Simulation summary

According to LDA, a neutral missing antimony atom (V_Sb) (next to 1 Al and 3 In) in ordered In0.75Al0.25Sb (C2, #5) (48-atom host supercell, chemical potentials taken from the elemental phases) (remark: doubtful: it includes the strain energy of another functional's geometry) has a formation energy of 2.7 eV.
According to mBEEF, a neutral missing sulfur atom (V_S) in Ni3Pb2S2 (R-3m, #166) (28-atom host supercell, chemical potentials taken from the elemental phases) (remark: doubtful: it includes the strain energy of another functional's geometry) has a formation energy of 2.6 eV.
At the BEEF-vdW level, a neutral La interstitial in La3Pt4Zn4 (C2/m) (33-atom cell, from the pure elements) (remark: doubtful: it includes the strain energy of another functional's geometry) shows a formation energy of 2.7 eV.
According to HSE06, a neutral missing francium atom (V_Fr) in FrLiPo (P4/nmm, #129) (24-atom host supercell, chemical potentials taken from the elemental phases) (remark: doubtful: it includes the strain energy of another functional's geometry) has a formation energy of 2.5 eV.